WSTe in F-43m, (001) surface, 10.2 Å thick film by PET-OMAD-S (machine-learned potential) → surface energy σ 0.6 J/m²
RuCu5 in C2/m, (100) surface, 11.5 Å film by r2SCAN+SOC (remark: doubtful: it includes the strain energy of another functional's geometry) → surface energy σ 1.8 J/m²
Rb2AgAuH6 in I4/mmm, (100) surface, 8.7 Å thick film by HSE06 → surface energy σ 0.1 J/m²
ZrNi3Zn2 in P-3m1, (10-10) surface, 3.6 Å film by r2SCAN+rVV10 → surface energy σ 2.1 J/m²
Pd2Cu3Ga8 in Cmmm, (010) surface, 18.4 Å thick film by HSE06 (remark: doubtful: it includes the strain energy of another functional's geometry) → surface energy σ 1.1 J/m²
Fe2Mo in P6_3/mmc, (10-10) surface, 8.0 Å thick film by PBEsol → surface energy σ 3.4 J/m²
Ti3TaNb in C2/m, (110) surface, 12.8 Å thick film by HSE06 (remark: doubtful: it includes the strain energy of another functional's geometry) → surface energy σ 2.3 J/m²
Mg6Sn5Bi in Immm, (001) surface, 14.5 Å film by PBEsol → surface energy σ 0.6 J/m²
TaW2Mo2 in R-3m, (0001) surface, 13.7 Å film by PBEsol → surface energy σ 3.4 J/m²
Ba2UCuO6 in I4/m, (100) surface, 8.5 Å thick film by PBEsol → surface energy σ 0.9 J/m²
LaAgSeTe in R-3m, (11-20) surface, 7.1 Å thick film by SevenNet-0+D3(BJ) (machine-learned potential) → surface energy σ 0.7 J/m²
TiRuRhZn in P4mm, (110) surface, 6.5 Å thick film by PBEsol → surface energy σ 2.3 J/m²